Calculations on the reactant complex of the gas-phase oxidative addition Ru(Me-amd)2(CO) + HI → RuH(Me-amd)2I(CO) (singlet; Me-amd: N,N'-dimethylacetamidinate) with PBE0-D3(BJ)//ωB97X-D3(BJ) (remark: not checked against measurements) yield an enthalpy at 298 K relative to the separated reactants of -50.7 kJ/mol.

With r2SCAN on r2SCAN+rVV10 geometries, we obtain for the adsorbed product of the step H2 → H* + H* (H2 dissociates at a bond to H) on clean InP(110) (coverage 0.68 per nm²) (remark: the product may have lower forms) a shift of the vacuum level by the adsorbate (relative to the adsorbate-free surface) of -0.03 eV.

Calculations on an excess fluorine atom in a-Ru37Ta37N26 (in one cell, at the highest saddle of the easiest endless path, with nearby atoms Ta 2.09, Ta 2.17, N 2.40 Å away) with r2SCAN (remark: a learned potential made the glass; no mode is imaginary here, as the unstable one also moves the host) yield a vibrational frequency of F in the fixed host (lowest of three modes) of 261 cm⁻¹, a vibrational frequency of F in the fixed host (middle of three modes) of 334 cm⁻¹ and a vibrational frequency of F in the fixed host (highest of three modes) of 451 cm⁻¹.

With r2SCAN+rVV10, we obtain for diamond(111), with one H on each top C atom, after adsorbing 1.1 HF per nm² (0.88 nm² cell) (remark: a rebuilt layer, which a real surface needn't reach; this coverage is unstable against its neighbours, or a lower structure was missed) a mean Bader charge before the modification (surface C bonded to 1 F of the added atoms) of 0.02 e, a mean Bader charge after the modification (surface C bonded to 1 F of the added atoms) of 0.43 e, a mean length of the intact back bonds to C before the modification (surface C bonded to 1 F of the added atoms) of 1.532 Å and a mean length of the intact back bonds to C after the modification (surface C bonded to 1 F of the added atoms) of 1.581 Å.